CdAl2Se2Te2 (Ama2), C2 order with 50% unlike pairs / optB88-vdW (remark: doubtful: it includes the strain energy of another functional's geometry) / formation enthalpy: -0.62 eV atom⁻¹
Sr2HfZrO6 (Pmm2), at 3 GPa / GGA-PBEsol / atomic volume: 13.7 Å^3/atom